1. tetragonal copper cadmium germanium selenide: DFT-PBEsol shear modulus (VRH average) 23.81 GPa, isotropic Young's modulus in the Voigt–Reuss–Hill (VRH) scheme 63.75 GPa, elastic constant C11 86.71 GPa, elastic constant C12 58.10 GPa, elastic constant C13 55.60 GPa, elastic constant C33 81.12 GPa
2. AgSnZr (P6_3mc, no. 186): MACE-MPA-0 (machine-learned potential) shear modulus (VRH average) 45.76 GPa, isotropic Young's modulus in the Voigt–Reuss–Hill (VRH) scheme 116.7 GPa, elastic constant C11 165.6 GPa, elastic constant C12 75.62 GPa, elastic constant C13 63.27 GPa, elastic constant C33 89.70 GPa